Computed values

With HSE06 on r²SCAN geometries, we obtain for an O atom (bonded to 2 In and 1 Ga; 2.82 Å from the defect) at an O vacancy holding one H (charge +1; as H on metal; the missing O was bonded to 2 In, 1 Ga and 1 Zn; nearest metals Ga at 1.7 Å, In at 2.4 Å, Zn at 2.6 Å, In at 2.8 Å and Zn at 3.2 Å) in amorphous-phase InGaZnO4 (remark: such values missed their lab check; a learned potential made the glass) a C_Q(¹⁷O) of 6.12 MHz.

With LAK on r²SCAN geometries, we obtain for an O atom (bonded to 3 In; 3.79 Å from the defect) at an O vacancy (charge 0; the missing O was bonded to 3 In; nearest metals In at 1.7 Å, In at 2.0 Å, In at 2.6 Å, In at 3.8 Å and In at 3.8 Å) in amorphous-phase In2O3 (remark: such values missed their lab check; a learned potential made the glass; it may ionize in a larger cell) a C_Q(¹⁷O) of 3.33 MHz.

Calculations on an O atom (bonded to 1 In and 2 Ga; 2.70 Å from the defect) at an O vacancy holding one H (charge -1; as H on metal; the missing O was bonded to 2 In and 1 Zn; nearest metals Ga at 1.1 Å, Zn at 1.8 Å, Zn at 2.0 Å, In at 3.3 Å and Zn at 3.4 Å) in amorphous mixed oxide of indium, gallium and zinc in the atomic proportions 3:1:1 with r2SCAN (remark: such values missed their lab check; a learned potential made the glass; it may ionize in a larger cell; metals trap two of the electrons, and in HSE06 such forms are almost never as stable as charge +1) yield a C_Q(¹⁷O) of 5.94 MHz and a ηQ of 0.31.

With HSE06 on r²SCAN geometries, we obtain for an O atom (bonded to 3 Ga; 3.50 Å from the defect) at an O vacancy holding two H (charge +2; as one H on metal and a hydroxyl; the missing O was bonded to 1 In and 3 Ga; nearest metals Ga at 1.9 Å, Ga at 2.2 Å, Ga at 2.3 Å, In at 2.5 Å and Ga at 3.6 Å) in a-In-Ga-O (cation ratio In:Ga = 1:5) (remark: such values missed their lab check; a learned potential made the glass) a C_Q(¹⁷O) of 4.25 MHz.

With LAK on r²SCAN geometries, we obtain for an O atom (bonded to 1 In, 1 Ga and 1 Zn; 1.61 Å from the defect) at interstitial H (charge +1; as a hydroxyl; nearest metals Ga at 2.4 Å, In at 2.6 Å, In at 2.6 Å, Zn at 2.7 Å and Zn at 2.9 Å) in amorphous mixed oxide of indium, gallium and zinc in the atomic proportions 1:3:6 (remark: such values missed their lab check; a learned potential made the glass) a C_Q(¹⁷O) of -4.59 MHz.

With HSE06 on r²SCAN geometries, we obtain for an O atom (bonded to 2 In and 2 Zn; 2.94 Å from the defect) at an O vacancy (charge +2; the missing O was bonded to 3 In; nearest metals In at 2.3 Å, In at 2.5 Å, In at 3.0 Å, In at 3.2 Å and In at 3.3 Å) in amorphous In-Ga-Zn oxide (In:Ga:Zn = 5:1:6) (remark: such values missed their lab check; a learned potential made the glass; includes a lasting rearrangement of the glass) a C_Q(¹⁷O) of -2.12 MHz.

With HSE06 on r²SCAN geometries, we obtain for an O atom (bonded to 2 In and 1 Ga at 1.93 to 2.16 Å) in a-In-Ga-O (cation ratio In:Ga = 3:1) (quenched structure 4, no defects) (remark: such values missed their lab check; a learned potential made the glass) a C_Q(¹⁷O) of 3.65 MHz.

With LAK on r²SCAN geometries, we obtain for an O atom (bonded to 4 In; to 3 In without the defect; 2.79 Å from the defect) at an O vacancy (charge 0; the missing O was bonded to 3 In and 1 Ga; nearest metals Ga at 1.8 Å, In at 2.0 Å, In at 2.4 Å, In at 2.5 Å and Ga at 3.5 Å) in amorphous mixed oxide of indium, gallium and zinc in the atomic proportions 2:1:2 (remark: such values missed their lab check; a learned potential made the glass) a C_Q(¹⁷O) of -3.28 MHz.

With LAK on r²SCAN geometries, we obtain for an O atom (bonded to 4 In; 2.78 Å from the defect) at an O vacancy (charge 0; the missing O was bonded to 4 In; nearest metals In at 1.9 Å, In at 2.2 Å, In at 2.6 Å, In at 2.7 Å and Zn at 3.2 Å) in amorphous mixed oxide of indium, gallium and zinc in the atomic proportions 2:1:1 (remark: such values missed their lab check; a learned potential made the glass) a C_Q(¹⁷O) of -1.72 MHz.

With HSE06 on r²SCAN geometries, we obtain for an O atom (bonded to 1 In, 1 Ga and 2 Zn; 3.16 Å from the defect) at an O vacancy (charge 0; the missing O was bonded to 1 In, 2 Ga and 1 Zn; nearest metals Ga at 1.6 Å, In at 1.6 Å, Zn at 1.9 Å, Ga at 3.2 Å and Ga at 3.2 Å) in amorphous mixed oxide of indium, gallium and zinc in the atomic proportions 1:2:1 (remark: such values missed their lab check; a learned potential made the glass; includes a lasting rearrangement of the glass) a C_Q(¹⁷O) of 2.28 MHz.

With LAK on r²SCAN geometries, we obtain for an O atom (neighbours Ga at 1.82 Å (which has 4 O), In at 2.13 Å (5 O), In at 2.34 Å (6 O); 3.25 Å from the defect) at an O vacancy holding two H (charge 0; as two H on metals; the missing O was bonded to 2 In and 1 Ga; nearest metals Ga at 1.9 Å, In at 2.1 Å, In at 2.2 Å, Ga at 3.6 Å and In at 3.7 Å) in a-In-Ga-O (cation ratio In:Ga = 1:1) (remark: such values missed their lab check; a learned potential made the glass; the sign means little, as η is near 1) a C_Q(¹⁷O) of -3.64 MHz and a ηQ of 0.93.

Calculations on an O atom (bonded to 2 In and 1 Ga; 1.80 Å from the defect) at an O vacancy holding one H (charge -1; as H on metal; the missing O was bonded to 2 In and 2 Ga; nearest metals Ga at 1.8 Å, Ga at 2.2 Å, In at 2.3 Å, In at 2.3 Å and Ga at 3.4 Å) in amorphous mixed oxide of indium, gallium and zinc in the atomic proportions 4:1:1 with LAK on r²SCAN geometries (remark: such values missed their lab check; a learned potential made the glass; the structure isn't a minimum in HSE06; it may ionize in a larger cell; metals trap two of the electrons, and in HSE06 such forms are almost never as stable as charge +1) yield a C_Q(¹⁷O) of 5.74 MHz.

With LAK on r²SCAN geometries, we obtain for an O atom (bonded to 3 Ga; 2.78 Å from the defect) at an O vacancy holding one H (charge -1; as H on metal; the missing O was bonded to 4 Ga; nearest metals Ga at 1.9 Å, Ga at 2.1 Å, Ga at 2.2 Å, Ga at 2.3 Å and Ga at 3.2 Å) in amorphous-phase Ga2O3 (remark: such values missed their lab check; a learned potential made the glass; metals trap two of the electrons, and in HSE06 such forms are almost never as stable as charge +1) a C_Q(¹⁷O) of 3.70 MHz.

With r2SCAN, we obtain for an O atom (bonded to 3 Ga; 3.50 Å from the defect) at interstitial H (charge -1; as a hydroxyl; nearest metals Zn at 2.5 Å, Ga at 2.6 Å, Zn at 2.6 Å, Zn at 2.6 Å and Zn at 2.6 Å) in amorphous Ga-Zn oxide (Ga:Zn = 1:1) (remark: such values missed their lab check; a learned potential made the glass; it may ionize in a larger cell; metals trap two of the electrons, and in HSE06 such forms are almost never as stable as charge +1; includes a lasting rearrangement of the glass) a C_Q(¹⁷O) of 5.77 MHz and a ηQ of 0.07.

Calculations on an O atom (bonded to 3 In; to 4 In without the defect; 1.87 Å from the defect) at an O vacancy (charge +2; the missing O was bonded to 4 In; nearest metals In at 1.8 Å, In at 2.3 Å, In at 2.7 Å, In at 2.7 Å and In at 3.4 Å) in a-In-Zn-O (cation ratio In:Zn = 1:1) with r2SCAN (remark: such values missed their lab check; a learned potential made the glass; the structure isn't a minimum in HSE06; includes a lasting rearrangement of the glass) yield a C_Q(¹⁷O) of 3.73 MHz and a ηQ of 0.69.

With r2SCAN, we obtain for an O atom (bonded to 1 Ga and 3 Zn at 1.89 to 2.02 Å) in a-Ga-Zn-O (cation ratio Ga:Zn = 1:2) (quenched structure 1, no defects) (remark: such values missed their lab check; a learned potential made the glass) a C_Q(¹⁷O) of 2.95 MHz and a ηQ of 0.25.

Calculations on an O atom (bonded to 1 Ga and 3 Zn; 3.90 Å from the defect) at interstitial H (charge -1; as a hydroxyl; nearest metals Zn at 2.3 Å, Zn at 2.4 Å, In at 2.5 Å, Ga at 2.6 Å and Ga at 2.8 Å) in amorphous mixed oxide of indium, gallium and zinc in the atomic proportions 1:1:2 with LAK on r²SCAN geometries (remark: such values missed their lab check; a learned potential made the glass; it may ionize in a larger cell; metals trap two of the electrons, and in HSE06 such forms are almost never as stable as charge +1) yield a C_Q(¹⁷O) of -3.72 MHz.

Calculations on an O atom (bonded to 1 In and 3 Zn; 2.99 Å from the defect) at an O vacancy holding one H (charge -1; as H on metal; the missing O was bonded to 2 In and 1 Ga; nearest metals Ga at 1.8 Å, In at 1.8 Å, In at 2.0 Å, Ga at 3.2 Å and Ga at 3.2 Å) in amorphous In-Ga-Zn oxide (In:Ga:Zn = 1:3:2) with LAK on r²SCAN geometries (remark: such values missed their lab check; a learned potential made the glass; it may ionize in a larger cell; metals trap two of the electrons, and in HSE06 such forms are almost never as stable as charge +1) yield a C_Q(¹⁷O) of -2.34 MHz.

Calculations on an O atom (bonded to 3 In and 1 Zn; 3.97 Å from the defect) at an O vacancy holding one H (charge -1; as H on metal; the missing O was bonded to 3 In; nearest metals In at 1.9 Å, In at 2.0 Å, In at 2.4 Å, In at 2.7 Å and Zn at 4.0 Å) in a-In-Zn-O (cation ratio In:Zn = 5:1) with HSE06 on r²SCAN geometries (remark: such values missed their lab check; a learned potential made the glass; the structure isn't a minimum in HSE06; it may ionize in a larger cell; metals trap two of the electrons, and in HSE06 such forms are almost never as stable as charge +1; the sign means little, as η is near 1) yield a C_Q(¹⁷O) of -1.88 MHz.

With r2SCAN, we obtain for an O atom (bonded to 2 In and 1 Ga; to 3 In and 1 Ga without the defect; 3.71 Å from the defect) at interstitial H (charge +1; as a hydroxyl; nearest metals Zn at 2.4 Å, In at 2.5 Å, Zn at 2.6 Å, In at 2.7 Å and Ga at 3.0 Å) in amorphous mixed oxide of indium, gallium and zinc in the atomic proportions 4:2:3 (remark: such values missed their lab check; a learned potential made the glass) a C_Q(¹⁷O) of 3.97 MHz and a ηQ of 0.77.

Calculations on an O atom (bonded to 4 In at 2.09 to 2.22 Å) in amorphous In-Ga-Zn oxide (In:Ga:Zn = 2:2:1) (defect-free, quenched sample 8) with r2SCAN (remark: such values missed their lab check; a learned potential made the glass) yield a C_Q(¹⁷O) of 1.31 MHz and a ηQ of 0.63.